crystal, case, theory, remark, result
S on one Si site 5.4 Å below the Si-terminated C49-TiSi₂(021) surface, axes a < c < b, r²SCAN+rVV10 on rescaled rev-vdW-DF2 geometries, the same calculation in rev-vdW-DF2 missed its lab check on pure metals; the real surface would probably be partly covered by its own adatoms, "E_sub (S from H₂S(g) − H₂(g), Si to Si(s)) 0.38 eV"
(100) face of molybdenum with one hydrogen atom incorporated substitutionally in its first atomic layer, "H in a side position in the vacancy, including vacancy formation", RPBE on rescaled rev-vdW-DF2 geometries, "the same calculation in rev-vdW-DF2 missed its lab check on pure metals; metastable, as the impurity lies lower away from the site", "replacement energy of Mo by H, with ½ H₂(g) as the H source and solid Mo as the Mo reservoir 0.01 eV; ΔE_seg (this site minus the equivalent site at 4.6 Å depth) -2.91 eV"
one Ir atom filling a monovacancy 2.5 Å beneath the Cu(110) surface, -, r²SCAN+rVV10 on rescaled rev-vdW-DF2 geometries, the same calculation in rev-vdW-DF2 missed its lab check on pure metals, "substitutional formation energy E_form (Ir supplied by solid iridium, Cu removed to solid copper) 0.44 eV; ΔE_seg (this site minus the equivalent site at 3.7 Å depth) 0.26 eV"
one niobium atom incorporated on the molybdenum sublattice of tetragonal MoSi₂ at 3.1 Å below the silicon-terminated (112) face, -, BEEF-vdW on rescaled rev-vdW-DF2 geometries, the same calculation in rev-vdW-DF2 missed its lab check on pure metals, "substitutional formation energy E_form (Nb supplied by solid niobium, Mo removed to solid molybdenum) 0.23 eV; ΔE_seg (this site minus the equivalent site at 5.0 Å depth) -0.06 eV"
substitutional Pd on one Si site 1.5 Å below the Si-terminated CoSi₂(111) surface, Pd displaced from the lattice site after relaxation, RPBE on rescaled rev-vdW-DF2 geometries, the same calculation in rev-vdW-DF2 missed its lab check on pure metals; the thin clean slab is slightly more stable with its upper planes slid, "substitutional formation energy E_form (Pd supplied by solid palladium, Si removed to solid silicon) 0.29 eV; ΔE_seg (this site minus the equivalent site at 6.1 Å depth) -0.48 eV"
substitutional H at the Co site 4.3 Å below the Co/Si-terminated CoSi(100) surface, "H in a side position in the vacancy, including vacancy formation", RPBE on rescaled rev-vdW-DF2 geometries, the same calculation in rev-vdW-DF2 missed its lab check on pure metals; the clean slab may be magnetic, E_subst(H_Co) relative to ½ H₂(g) and ferromagnetic Co(s) 1.91 eV
Ge in place of one Ti atom 1.1 Å below the Si/Ti-terminated Ti5Si3(0001) surface, -, BEEF-vdW on rescaled rev-vdW-DF2 geometries, the same calculation in rev-vdW-DF2 missed its lab check on pure metals, "substitutional formation energy E_form (Ge supplied by solid germanium, Ti removed to solid titanium) 2.01 eV; ΔE_seg (this site minus the equivalent site at 3.8 Å depth) -0.08 eV"
Be substituting for W in amorphous W₂C, site-averaged, PBEsol on r²SCAN geometries, not checked against measurements; a learned potential made the glass, substitution energy with bulk Be and bulk W as reference states 0.24 eV
Ga incorporated at one Si lattice site in the surface plane of NiSi(010) with mixed Ni–Si termination, cell edges b₀ < a₀ < c₀, rev-vdW-DF2, this method missed its lab check on pure metals, E_form(Ga_Si) with respect to GaH₃(g) − 3/2 H₂(g) and solid Si -1.69 eV; ΔE_seg (this site minus the equivalent site at 5.0 Å depth) -0.48 eV
one Zn atom filling a monovacancy 2.2 Å beneath the Ti(0001) surface, -, RPBE on rescaled rev-vdW-DF2 geometries, "the same calculation in rev-vdW-DF2 missed its lab check on pure metals; magnetic, but relaxed without spin", "substitutional formation energy E_form (Zn supplied by solid zinc, Ti removed to solid titanium) -0.13 eV; ΔE_seg (this site minus the equivalent site at 4.5 Å depth) 0.19 eV"
Rh in place of one Si atom 2.6 Å below the Si-terminated MnP-type RhSi(011) surface, axes b < a < c, r²SCAN+rVV10 on rescaled rev-vdW-DF2 geometries, the same calculation in rev-vdW-DF2 missed its lab check on pure metals, "substitutional formation energy E_form (Rh supplied by solid rhodium, Si removed to solid silicon) 3.28 eV; ΔE_seg (this site minus the equivalent site at 4.2 Å depth) -0.27 eV"
Zn substituting for W in amorphous WSi₂, site-averaged, PBEsol on r²SCAN geometries, not checked against measurements; a learned potential made the glass, substitution energy with bulk Zn and bulk W as reference states 1.45 eV
single Ir_Al defect 2.3 Å beneath the Al-terminated (001) surface of θ-CuAl₂, -, r²SCAN+rVV10 on rescaled rev-vdW-DF2 geometries, the same calculation in rev-vdW-DF2 missed its lab check on pure metals, "substitutional formation energy E_form (Ir supplied by solid iridium, Al removed to solid aluminum) -0.77 eV; ΔE_seg (this site minus the equivalent site at 4.7 Å depth) -0.03 eV"
substitutional Ga at the Si site 3.4 Å below the Si/Ti-terminated TiSi(210) surface, axes b < c < a, rev-vdW-DF2, this method missed its lab check on pure metals, E_form(Ga_Si) with respect to GaH₃(g) − 3/2 H₂(g) and solid Si -0.82 eV; ΔE_seg (this site minus the equivalent site at 5.0 Å depth) 0.07 eV
P substituting for Ta in amorphous Ta₅₀C₂₅N₂₅, site-averaged, RPBE on r²SCAN geometries, not checked against measurements; a learned potential made the glass, substitution energy with bulk P and bulk Ta as reference states 2.01 eV
Sc in place of one Ta atom 1.3 Å below the Al-terminated Al3Ta(110) surface, -, rev-vdW-DF2, this method missed its lab check on pure metals, "substitutional formation energy E_form (Sc supplied by solid scandium, Ta removed to solid tantalum) -0.37 eV; ΔE_seg (this site minus the equivalent site at 4.0 Å depth) -0.22 eV"